DFT results

| crystal | case | theory | remark | ΔE of dissociation at 0 K [eV] |
|---|---|---|---|---|
| loss of Cl⁺ from gas-phase RuCl(CO)4⁺ leaving neutral Ru(CO)4 | - | ωB97M-V//ωB97X-D3(BJ) | not checked against measurements | 8.41 |
| gas-phase dissociation Rh(Me-amd)(CO)⁺ → Rh(Me-amd)⁺ + CO | Me-amd: N,N'-dimethylacetamidinato | ωB97M-V//ωB97X-D3(BJ) | not checked against measurements | 1.62 |
| gas-phase dissociation InCl2(OMe)⁺ → InCl(OMe) + Cl⁺ | - | ωB97M-V//ωB97X-D3(BJ) | not checked against measurements | 7.22 |
| S⁻ + OsS2 dissociation channel of isolated OsS3⁻ | - | ωB97M-V//ωB97X-D3(BJ) | not checked against measurements | 5.26 |